Computed values

crystal & case & method & remark & infrared band strength per cell for out-of-plane polarisation [km/mol] \\
\hline
NH2/H-terminated Si(100)-(2×1) (one of each per dimer, all NH2 on the same side of the dimer row) & band of the symmetric Si-C stretch of CH3 bonded to Si (one mode per cell) at the reacting site after the step N-H* + SiMe3(NMe2) → N-SiMe3* + HNMe2, lateral cell size 1.2 nm² & r2SCAN+rVV10 & not checked against measurements; the product may have lower forms & 6.7 \\
amorphous SiO2 with 4.1 OH/nm² & band of the symmetric C-H stretch of CH3 bonded to C (mixed with the symmetric C-H stretch of CH2 bonded to C and O; one mode per cell) at the reacting site after the step O-H* + SiMe3(OEt) → O-SiMe2(OEt)* + CH4, lateral cell size 1.5 nm² & rev-vdW-DF2 & not checked against measurements; one small patch, and a learned potential made the glass; the product may have lower forms & 0.0 \\
amorphous InGaZnO4 with 6.9 OH/nm² & band of the W-O stretch of O bonded to Ga and W (mixed with the Ga-O stretch of O bonded to Ga and W; one mode per cell) at the reacting site after the step O-H* + WF6 → O-WF5* + HF, lateral cell size 1.2 nm² & rev-vdW-DF2 & not checked against measurements; one small patch, and a learned potential made the glass; the product may have lower forms & 27 \\